{"compound": "Ti5In", "space_group": "P-62m", "system": "-1% biaxial strain in the (0001) plane", "method": "r2SCAN", "strain normal to the (0001) plane [%]": 0.627}
{"compound": "chalcopyrite ZnSnP2", "space_group": "I-42d", "system": "-1.5% uniaxial strain along [110]", "method": "r2SCAN", "remark": "without LO-TO splitting", "highest zone-center phonon frequency [cm-1]": 359}